Computed values

Q: What does r²SCAN give for the Ce2Mo2C3 (100) surface (C2/m) (outermost layer a half layer of C, subsurface Ce)?
A: The tensile surface stress τ averaged over in-plane directions is 0.2 N/m.

Task: estimate the r²SCAN result for a neutral Si monovacancy in chalcopyrite MgSiP2 (Si-rich) (remark: ends as P on Si's site beside a vacancy of P).
Answer: E_f 3.10 eV

Q: What does r²SCAN give for the BaAuSeF (201) surface (Cmme) (outermost layer Ba, subsurface Se)?
A: The tensile surface stress τ averaged over in-plane directions is 0.0 N/m.

Q: What does r2SCAN+rVV10 give for the (10-1) surface of C13H14Cl2N2Zn (P21/m) (ending in 2 H over 2 H (out of C3H4Cl), Cl, 2 C, C3H2Cl (out of C3H4Cl), ZnC2H2, C2H, H, 2 C and C2N2H4)?
A: The outward relaxation of surface H atoms relative to the slab center is 0.12 angstrom.

Q: What does r²SCAN give for a neutral Si vacancy in Ca2AuZn4Si3 (P-4m2) (site 1b at 0.5 0.5 0, Si-rich) (remark: ends as Zn on Si's site beside a vacancy of Zn)?
A: The E_f is 0.75 eV.

Q: What does r2SCAN+rVV10 with HSE06 band edges give for Br incorporated on the I sublattice in TaTe4I (P-1) (reservoirs: phases into which the host would decompose)?
A: The formation energy with the Fermi level at midgap is 0.29 eV.

Q: What does r2SCAN with HSE06 band edges give for Na in an interstitial position in ZrO2 (Pca2_1) (remark: further charges may be stable)?
A: The transition level ε(+/0) measured from the VBM is 4.85 eV and the transition level ε(+/0) measured down from the CBM is 0.65 eV.

Task: estimate the r²SCAN result for H in an interstitial position in zincblende SiC.
Answer: metastable transition level ε(0/−) measured from the VBM 0.77 eV

Q: What does r²SCAN give for the W3Mo (010) surface (P2/m) (outermost layer 2 W, subsurface WMo)?
A: The work function φ is 4.86 eV.

Task: estimate the r2SCAN with HSE06 band edges result for Re incorporated on the Mo sublattice in LiInMo3O8 (P3m1) (remark: further charges may be stable).
Answer: FWHM at 300 K of the luminescence from hole capture by a centre of charge 0 0.46 eV

Q: What does r2SCAN+rVV10 with HSE06 band edges give for an I monovacancy in CuC3NH4I (P-1) (reservoirs: phases into which the host would decompose) (remark: further charges may be stable)?
A: The formation energy with the Fermi level at midgap is 1.19 eV.

Task: estimate the r2SCAN with HSE06 band edges result for antisite P on the In sublattice in InAl3P4 (P-43m) (in the growth limit that most favours this defect).
Answer: formation energy with the Fermi level at midgap 1.61 eV

Task: estimate the r2SCAN+rVV10 result for SrNbP (P4/nmm).
Answer: single-layer thickness (outermost atoms, center to center) 6.07 angstrom, layer strain upon isolation from the bulk 0.6 %, interlayer distance in the bulk crystal 10.15 angstrom and minimum interatomic separation between neighbouring layers 4.79 angstrom

Task: estimate the r2SCAN+rVV10 with HSE06 band edges result for Ce on Ga's site in Ga4Sb3As (I-42m).
Answer: transition level ε(+/0) measured from the VBM 0.13 eV and transition level ε(+/0) measured down from the CBM 0.75 eV

Q: What does r2SCAN+rVV10 with HSE06 band edges give for Te vacancy in RbBi5Te8 (C2/m) (site 4i at 0.07 0 0.67) (remark: further charges may be stable)?
A: The transition level ε(2+/0) measured from the VBM is 0.66 eV and the transition level ε(2+/0) measured down from the CBM is 0.52 eV.

Q: What does r2SCAN+rVV10 give for the (H3O)2ZrF6 (001) surface (C2/c) (outermost layer H, subsurface F (out of HF), a half layer of O, H (out of HF) and H)?
A: The calculated band gap at the surface is 7.11 eV.